Computed values

Ta substituting for Si at the (211) twin boundary in C11b WSi2, one solute atom per 0.85 nm²; RPBE (remark: not checked against measurements); energy of the solute at its most stable segregation site minus that on a substitutional site in bulk WSi₂: -2.86 eV